Q: What does PET-MAD-S 1.6 (machine-learned potential) give for Ag2InScO4 (P-3m1) (+1% biaxial strain in the (0001) plane)?
A: The elastic strain energy is 1.900 meV per atom and the average in-plane stress (tensile positive) is 2.107 GPa.

Q: What does DFT-LDA give for Sc2O2Se (I4/mmm)?
A: The hole conductivity effective mass (directional harmonic mean) is 0.465 m0.

Task: estimate the MACE-MPA-0 (machine-learned potential) result for HfFe2BaO6 (R32).
Answer: lowest optical-branch frequency at the BZ center (negative for an imaginary mode) -231.9 cm-1

Q: What does CHGNet 0.3.0 (machine-learned potential) give for WTi2Ta3N6 (P3) (+1.2% (0001) biaxial strain)?
A: The atomic volume is 11 A^3/atom.

Task: estimate the DFT (r2SCAN) result for NbTa2TiN4 (P2/m) (under 1.5 GPa pressure).
Answer: atomic volume 10 A^3/atom

Task: estimate the rSCAN result for Ga5AlN6 (Cm).
Answer: calculated direct band gap 2.631 eV

Q: What does vdW-DF-C09 give for PtSnS2Se2 (C2/m)?
A: The atomic volume is 22 A^3/atom.

Q: What does MACE-MPA-0 (machine-learned potential) give for Sn2Pb4Se4TeS (Amm2)?
A: The atomic volume is 30 A^3/atom.

Q: What does Tersoff (force field) give for Si3C (P-4m2) (+3.6% (001) biaxial strain)?
A: The elastic strain energy is 26.34 meV per atom and the average in-plane stress (tensile positive) is 8.002 GPa.

Task: estimate the DFT (PBE) result for double perovskite RuLa2LiO6 (-2.25% biaxial strain in (010), no Poisson relaxation) (remark: doubtful: the gap is so narrow that the bands may be inverted).
Answer: electron effective mass 1.42 m0

Task: estimate the DFT (PBE) result for Ru6NbTa (P4/mmm) (remark: doubtful: it includes the strain energy of another functional's geometry).
Answer: enthalpy of formation -0.2 eV/atom

Q: What does PET-MAD-S 1.6 (machine-learned potential) give for Al3GaN4 (Cc)?
A: The ΔE relative to the Pm configuration is -0.424 meV per atom.

Task: estimate the DFT (PBE) result for Hf2CrN3 (C2/m) (Immm order).
Answer: magnetic moment per atom 0.4 Bohr magnetons per atom

Task: estimate the DFT-LDA result for Zn2TlLiH6 (P4/mmm) (under 5 GPa pressure).
Answer: mean density of states in a window of roughly ±0.2 eV centred on EF 0.079 states/eV per atom

Task: estimate the WC result for BiLiF6 (R-3).
Answer: calculated direct band gap 3.103 eV

Q: What does DFT (r2SCAN) give for Zr2SrBaO6 (Imm2)?
A: The atomic volume is 14 A^3/atom.

Task: estimate the DFT-LDA result for SiSn (Pmma) (-2.4% biaxial strain in the (001) plane, other dimensions held) (remark: without LO-TO splitting).
Answer: top zone-centre optical mode 454 cm-1

Q: What does DFT (PBE) give for TiHfSr2O6 (P4/m) (-1.5% (001) biaxial strain)?
A: The length of lattice vector a is 5.582 Å, the lattice parameter c is 4.126 Å, the ρ is 6.427 g/cm^3, the mean nearest-neighbor separation is 2.119 Å, the min. Hf–1NN distance is 2.056 Å and the maximum first-shell bond length around hafnium is 2.063 Å.

Q: What does DFT (PBE) give for MoZrN2 (P-3m1) (-1.5% (0001) biaxial strain)?
A: The strain along the (0001) plane normal is 0.744 %.

Task: estimate the SCAN result for PdNi2 (P-3m1).
Answer: mean density of states in a window of roughly ±0.2 eV centred on EF 1.106 states/eV per atom, average band velocity magnitude at EF 3.235 10⁵ m/s, spin polarisation near the Fermi level -72.34 % and maximum local spin moment 0.857 Bohr magnetons

Q: What does DFT (PBE) give for FeCdMg6O8 (P4/mmm) (+1% (001) biaxial strain)?
A: The length of lattice vector a is 4.424 Å, the lattice parameter c is 8.584 Å, the ρ is 4.369 g/cm^3, the mean nearest-neighbor separation is 2.109 Å, the min. Cd–1NN distance is 2.212 Å and the maximum first-shell bond length around cadmium is 2.286 Å.

Task: estimate the DFT (PBE) result for MoLiP2O8 (P2_1/c) ([100] axis strained uniaxially by -1.5%) (remark: doubtful: the gap is so narrow that the bands may be inverted).
Answer: electron effective mass 1.97 m0

Q: What does DFT (PBEsol) give for CdTe (P6_422) (remark: doubtful: the gap is so narrow that the bands may be crossed or inverted)?
A: The calculated bandgap energy is 0.1 eV.
In experiments on CdTe (F-43m), the band gap is 1.45 eV (bulk).

Q: What does DFT-LDA give for Mo4Se3Te5 (Pm) (under 4 GPa pressure) (remark: doubtful: the average over energy may be far from the value at the Fermi level itself, and can even change the other way)?
A: The mean density of states in a window of roughly ±0.4 eV centred on EF is 0.344 states/eV per atom.